{"compound": "Ru substituting for Cu at the (101)[010] symmetric tilt grain boundary in θ-CuAl2", "system": "segregant areal density 1.08 nm^-2", "method": "RPBE", "remark": "not checked against measurements; a lower structure of the clean boundary exists", "segregation energy from the same sort of site in bulk CuAl2 (negative if bound) (most stable site) [eV]": -0.25}